DFT results

Crystal	Space group	Method	Electronic density of states near the Fermi level (within about 0.2 eV) [states/eV per atom]	Mean carrier speed at the Fermi energy [10⁵ m/s]
TaNbVW	F-43m	r2SCAN-L	1.296	4.878